- MnK2Br2Cl2 in No. 71: r²SCAN+U+rVV10 shifted to the HSE06 gap long-wavelength index of refraction 1.72, ε∞ 2.98, refractive index n (λ = 589 nm) 1.75, long-wavelength birefringence 0.027, birefringence (λ = 589 nm) 0.032, νd 36
- WTi3Bi6O18 in No. 1: r2SCAN b-axis electron effective mass 0.70 m_e, electron effective mass along the a axis 1.6 m_e
- In3Ir2ZrY2 in No. 38: r2SCAN Bader partial charge averaged over Y sites 1.65 e, Bader partial charge averaged over Zr sites 1.63 e, Bader partial charge averaged over Ir sites -1.88 e, Bader partial charge averaged over In sites -0.38 e
- PtSc2Ge2 in No. 127: r2SCAN heat of formation -1.0 eV per atom
- Sn12EuNa10 in No. 217: r2SCAN pressure derivative of the band gap 13.1 meV/GPa, calculated volumetric deformation potential of the energy gap -0.31 eV, calculated logarithmic volume derivative of the minimum direct bandgap -0.31 eV, d ln μ/d ln V of the magnetic moment μ -0.01, bulk modulus −V(∂P/∂V) 23.5 GPa
- MgMnV2O6 in Cm: HSE06 calculated electronic band gap 2.5 eV
- Cu2TlK3F9 in No. 5: r²SCAN+U volume 15 A^3/atom
- VCu3SeS3 in No. 160: HSE06 calculated electronic band gap 1.9 eV
- InPb2I5 in No. 140: r²SCAN shifted to the HSE06 gap+SOC index of refraction at 589 nm for light polarized perpendicular to the c-axis 3.37, refractive index along the c axis at 589 nm 3.32
- AlGaV4 in No. 65: r2SCAN V 3d PDOS per atom integrated over occupied states 4.0, EF-referenced center of mass of the occupied V 3d partial DOS -1.44 eV, Ga 4s PDOS per atom integrated over occupied states 1.2, EF-referenced center of mass of the occupied Ga 4s partial DOS -6.99 eV, Ga 4p PDOS per atom integrated over occupied states 2.6, EF-referenced center of mass of the occupied Ga 4p partial DOS -2.97 eV
- Co2Fe3V in No. 12: r2SCAN unscreened plasma frequency 3.12 eV, root mean square (RMS) electron velocity on the Fermi surface 2.80 ×10⁵ m/s, electrical resistivity times electron MFP 15.2 ×10⁻¹⁶ Ω m², minimum plasma energy ħω_p 2.64 eV, highest plasma frequency ωp in any direction 3.49 eV, resistivity scaling figure of merit ρλ for the best axis 12.0 ×10⁻¹⁶ Ω m²
- Rb2WMoN4 in I-4: r2SCAN volume 19 A^3/atom